Simulation summary

Al2NiO4 in Imma by r²SCAN+U => maximum on-site magnetic moment 1.68 Bohr magnetons, magnetic polarization J 0.00 T, magnetic energy difference ΔE = E_other − EFM (lowest-energy other order) -7 meV per magnetic atom
TiCrO2N in P-1 by r²SCAN => maximum on-site magnetic moment 2.32 Bohr magnetons, magnetic polarization J 0.00 T, magnetic energy difference ΔE = E_other − EFM (lowest-energy other order) -92.6 meV per magnetic atom
Zn9Co4 in I-43m by r²SCAN => maximum on-site magnetic moment 1.85 Bohr magnetons, magnetic polarization J 0.44 T, modulus of the electron spin polarization P(EF) 24 %, magnetic energy difference ΔE = E_other − EFM (lowest-energy other order) 15 meV per magnetic atom
ordered Zr0.5Ti0.5VO3 in R3 by r²SCAN+U => maximum on-site magnetic moment 2.13 Bohr magnetons, magnetic polarization J 0.00 T, magnetic energy difference ΔE = E_other − EFM (lowest-energy other order) -152 meV per magnetic atom
Cr3KS3 in Fmmm by r²SCAN => maximum on-site magnetic moment 2.97 Bohr magnetons, magnetic polarization J 0.00 T, modulus of the electron spin polarization P(EF) 0.00 %, magnetic energy difference ΔE = E_other − EFM (lowest-energy other order) -425 meV per magnetic atom
CrPtLiO4 in P4122 by r²SCAN+U => maximum on-site magnetic moment 2.43 Bohr magnetons, magnetic polarization J 0.00 T, magnetic energy difference ΔE = E_other − EFM (lowest-energy other order) -13 meV per magnetic atom
MnNb3S6 in P6322 by r²SCAN => maximum on-site magnetic moment 4.13 Bohr magnetons, magnetic polarization J 0.27 T, modulus of the electron spin polarization P(EF) 54 %, magnetic energy difference ΔE = E_other − EFM (lowest-energy other order) 13 meV per magnetic atom
ScNiO3 in P21/c by r²SCAN+U => maximum on-site magnetic moment 1.52 Bohr magnetons, magnetic polarization J 0.24 T, magnetic energy difference ΔE = E_other − EFM (lowest-energy other order) 17 meV per magnetic atom
CrNa2F4 in P21/c by r²SCAN+U (remark: the magnetic order is undecided) => maximum on-site magnetic moment 3.09 Bohr magnetons, magnetic polarization J 0.53 T, magnetic energy difference ΔE = E_other − EFM (lowest-energy other order) 1 meV per magnetic atom
Y4CON2 in R-3m by r²SCAN => maximum on-site magnetic moment 0.27 Bohr magnetons, magnetic polarization J 0.02 T, magnetic energy difference ΔE = E_other − EFM (lowest-energy other order) 20 meV per magnetic atom
Pb5VNb2Te2 in P4/mmm by r²SCAN+rVV10 (remark: the magnetic order is undecided) => maximum on-site magnetic moment 0.22 Bohr magnetons, magnetic polarization J 0.01 T, modulus of the electron spin polarization P(EF) 0.00 %, magnetic energy difference ΔE = E_other − EFM (lowest-energy other order) 0.0 meV per magnetic atom
Sc2Ca4O5 in P-3m1 by r²SCAN => maximum on-site magnetic moment 0.08 Bohr magnetons, magnetic polarization J 0.06 T, modulus of the electron spin polarization P(EF) 0.00 %